Simulation summary

second intermediate in the aqueous cleavage of the Si-O bond of SiF3-OSiH3 (a cluster model of SiO2) by water (helped by H3PO4), 3 further explicit waters, etchant at 1 mol/L, associative path; at this point: adduct | ωB97M-V/SMD//B3LYP-D4 | Si-O WBO (bond to leaving group): 0.63 | net atomic charge of the silicon centre from intrinsic atomic orbitals: 2.00 e | net atomic charge of the leaving O from IAO population analysis: -0.99 e
Fe-doped polar orthorhombic Hf0.5Zr0.5O2 (Pca2₁) with Fe on 18.8% of cation sites and charge-compensating vacancies on 4.69% of O sites, 0 GPa, one Hf13Zr13Fe6O61 quasirandom supercell, spatially uniform +P to −P switching, cross-plane oxygen motion through Pbcm | PBEsol (remark: not checked against measurements; an electronic state is unsure) | polarization switching barrier: 129.0 meV per formula unit | E_reversed − E_initial (dopants fixed in place): 32.8 meV per formula unit | spontaneous polarisation along c, taken as half the switched charge: 72.9 μC/cm²
Ge_Sn point defect in suspended monolayer 1T-SnSe2 | rev-vdW-DF2 (remark: not checked against measurements) | formation energy when neutral (from diamond-structure Ge and α-Sn): 0.77 eV
Al0.75Sc0.25N (wurtzite), Ti content 18.8% of cation sites, compensating cation vacancies 6.25% of cation sites, cell and ions relaxed to zero stress, single Al24Sc12Ti9N48 SQS cell | HSE06 (remark: the same calculation in r2SCAN+rVV10 missed its lab check) | kt2 (electromechanical coupling): 34.0 %
gaseous AlH(CF3)⁻, singlet, anion of: hydrido(trifluoromethyl)aluminium | ωB97X-D3(BJ) | zero point energy (ZPE): 0.482 eV | smallest harmonic wavenumber: 101 cm⁻¹ | highest harmonic vibrational frequency: 1556 cm⁻¹
amorphous HfO2 surface with an OH density of 6.7 nm⁻², reaction HfCp(NMe2)3 → HfCp(NMe2)3* (between the inhibitors; HfCp(NMe2)3 = (cyclopentadienyl)tris(dimethylamido)hafnium) at a full inhibitor layer of 1,3-dimethylimidazol-2-ylidene (bound by IMe + H* → C5H9N2*; 0.8 per nm²), 1.19 nm² slab cell, gas phase at 10 Pa | transition-state theory on rev-vdW-DF2//r²SCAN+rVV10 (remark: not checked against measurements; from a constrained structure, not a true saddle; one patch of a glass that a learned potential made; the product can fall back, so it assumes a further step that takes 1 s; the top may be a constrained point on the way into the layer; with estimated vibrations) | log10 of the net rate per site in s⁻¹ at 150 °C, ignoring competing reactions: -2.8 | log10 of the net rate per site in s⁻¹ at 250 °C, ignoring competing reactions: -6.1 | log10 of the net rate per site in s⁻¹ at 350 °C, ignoring competing reactions: -8.4
neutral C atom interacting with a neutral Pt atom in vacuum, lowest state found, referenced to the free atoms | scalar-relativistic PBE0 (remark: not checked against measurements) | interaction energy at a separation of 0.5 Å: 723.1 eV | interaction energy at a separation of 0.6 Å: 403.7 eV | interaction energy at a separation of 0.7 Å: 226.5 eV
neutral Ne atom interacting with a neutral Na atom in vacuum, lowest state found, head-on (180° c.m. scattering), c.m. energies | scalar-relativistic LDA (remark: not checked against measurements) | classical turning point at 1 eV: 1.706 Å | classical turning point at 3 eV: 1.484 Å | classical turning point at 10 eV: 1.244 Å | classical turning point at 30 eV: 1.025 Å | classical turning point at 100 eV: 0.737 Å | classical turning point at 300 eV: 0.4957 Å
diamond cubic elemental silicon in Fd-3m, substitutional Ni impurity, charge -2, spin 1, about C3v symmetry, nucleus: Si with 1 Ni at 2.26 Å and 3 Si at 2.35 to 2.37 Å, 2.26 Å from the atom with the most spin, mean of 3 alike | DD-PBE0 on HSE06 geometries | spin density integrated over the atom's Voronoi cell: 0.157 electrons
the reaction AlHI2* → AlI2* + H* on Al/Co-terminated CoAl(110) | r²SCAN+rVV10//rev-vdW-DF2 (remark: this method puts whole depositions too far uphill; an adsorbate has partly split; a bond is so stretched that an adsorbate may be little more than its pieces; the slab's lower magnetic state isn't used) | reaction energy at infinite separation of the adsorbed species: -0.51 eV
defect complex of an oxygen vacancy and an added nitrogen atom near the a-SiO2/a-InGaZnO4 heterointerface (model 2), distance from interface 1 into the amorphous InGaZnO4: 2.3 Å | HISS (remark: one site in one model; a metastable level in HSE06; the glass itself may hold the carrier; includes a wider rearrangement of the stack; the same calculation in HSE06 missed its lab check) | (+1/0) charge transition level above the a-InGaZnO4 VBM: 2.63 eV
Si(001) surface covered with SiO2, Si dangling bond (backed by three Si, a model of the Pb1 centre) with added Cl near the interface, distance from interface 2 into the Si: 0.7 Å | HISS (remark: one site in one model; the site was built around H, so may be tight; a lower structure may be missing; not checked against measurements) | Cl binding energy at fixed charge state q = 0 (free-atom reference, positive = bound): 3.68 eV | BE relative to gas-phase atomic Cl (EF − EV = 0 in Si, positive = favorable binding): 3.68 eV | E_bind (isolated Cl atom reference, EF = EV + Eg/2 of Si, > 0 if bound): 3.68 eV | chlorine binding energy referenced to the free atom for a Fermi level at the silicon conduction band edge (positive when bound): 3.56 eV
conversion of the ring species cyclo[CH(O)CHCHCHCH]* to cyclo[CCHCH(O)CHCH]* with release of H* onto W(110) | RPBE//rev-vdW-DF2 | intrinsic activation energy of the surface step, from the adsorbed reactant: 0.82 eV
cubic In2O3 (space group Ia-3) in which F replaces 2.08% of the O atoms (9.5×10²⁰ cm⁻³), neutral dopants in a periodic supercell, undoped r2SCAN lattice parameters, without SOC | r2SCAN (remark: not checked against measurements) | band velocity at the Fermi surface normalized to the undoped band's (corrected for the dopant array's band folding): 0.99 | Bloch spectral weight of the unfolded band at the Fermi level EF: 99 % | F band character at EF: 0.5 % | site-projected band weight at the Fermi surface (replaced atom, before doping): 0.9 %
molybdenum (Mo) in Im-3m, aluminum atoms randomly occupying molybdenum lattice sites, 12.0 for every 100 atomic sites of the perfect crystal | LDA on PBEsol geometries | density of states at the Fermi level: 0.59 states/(eV atom)
neutral Cl atom interacting with a neutral Tl atom in vacuum, lowest electronic state found, classical scattering, repulsive part of the potential, vs. center-of-mass energy | scalar-relativistic MP2 (remark: not checked against measurements) | momentum transfer cross-section σmt at a collision energy of 100 eV: 4.50 Å² | momentum transfer cross-section σmt at a collision energy of 300 eV: 2.77 Å² | momentum transfer cross-section σmt at a collision energy of 1000 eV: 1.51 Å²
amorphous InGaZnO4 (cooled at 270 K/ps), Ga atom (bonded to 4 O; 3.32 Å from the defect) at an O vacancy holding one H (charge +1; as H on metal; the missing O was bonded to 2 In, 1 Ga and 1 Zn; nearest metals Ga at 1.8 Å, Zn at 2.2 Å, In at 2.6 Å, In at 2.8 Å and Ga at 3.3 Å) | HSE06 on r²SCAN geometries (remark: such values missed their lab check; a learned potential made the glass) | C_Q (e²qQ/h) of ⁷¹Ga: 14.1 MHz
O-site N in amorphous In-Zn mixed oxide ([In]:[Zn] = 1:1), net defect charge -1, nitrogen as nitride, bound to zinc at 1.98 Å and to three indium atoms at 2.08, 2.14 and 2.36 Å | r2SCAN (remark: a learned potential made the glass) | highest local vibrational mode frequency of the defect (harmonic, frozen host): 662 cm⁻¹ | Bader charge on that N atom: -1.51 e
the reaction cyclo[CH(SiH)CHCHCHCH]* → (Cp)* + SiH* on Si-terminated IrSi(011) (axes b < a < c) | r²SCAN+rVV10//rev-vdW-DF2 (remark: not checked against measurements) | reaction energy at infinite separation of the adsorbed species: 0.37 eV
the gas-phase reaction MoH(NMe2)3 → Mo(NMe2)2 + HNMe2 | CCSD(T)//PBE0-D3(BJ) (remark: not checked against measurements; the saddle lies below the separated products; a ground state's spin is unsure; the products need a change of spin) | Δ‡H at 298 K (one step): 161.4 kJ/mol
oxygen vacancy (V_O) in amorphous indium gallium zinc oxide with In:Ga:Zn = 1:1:4, independent structural model 5 with 156 atoms | HISS (remark: a learned potential made the glass; not checked against measurements; the highest saddle's energy is only estimated; corrected for the glass's own relaxation) | long-range diffusion barrier relative to the most stable site, q = +2: 1.56 eV
wurtzite CoO(0001) with 5.7 bridging OH per nm² (a model of cobalt's native oxide) versus amorphous SiO2 with 4.1 OH per nm², initial uptake of tricarbonyl(trimethylenemethane)ruthenium after the inhibitor acetic acid (100 Pa; a layer with a one-molecule gap in each cell wherever it stays), precursor at 10 Pa | transition-state theory on HSE06-D3(BJ)//r²SCAN+rVV10 (no better than guessing on published processes) (remark: r2SCAN+rVV10 missed its lab check on sticking probabilities; first steps on ideal surfaces, not a film's selectivity; one patch of a glass that a learned potential made; the limits are for a further step that takes 1 s or no time; the reference surface relaxed to a lower form; the slab has a lower form; this approach missed its lab check on selectivity; uptake on oxidised Co may be too high) | lower-bound log₁₀ uptake-rate ratio, oxidised Co/SiO2, at 250 °C: -4.5 | log10 of the oxidized-Co/SiO2 uptake rate ratio, upper limit, at 250 °C: -1.5
bare anatase TiO2(101), ordered monolayer of the thiol C11H22S (R-SH → RS* + H*, R = undec-10-enyl, H* on a surface anion), 3.45 molecules per nm², 2 per cell | r²SCAN+rVV10 on rev-vdW-DF2 geometries (remark: this kind of calculation missed its lab check; such changes were mostly too negative; protons moved, so the layer isn't quite the equation's product) | surface-dipole contribution to the work function change on coating (vacuum-level step, no band bending): -1.38 eV
neutral Cr atom interacting with a neutral Y atom in vacuum, lowest electronic state found, positive when Y carries the partial positive charge | scalar-relativistic r²SCAN | dipole moment at a separation of 0.25 Å: 2.73 D | dipole moment at a separation of 0.3 Å: 2.62 D | dipole moment at a separation of 0.35 Å: 2.61 D | dipole moment at a separation of 0.4 Å: 2.05 D | dipole moment at a separation of 0.45 Å: 0.89 D | dipole moment at a separation of 0.5 Å: -1.17 D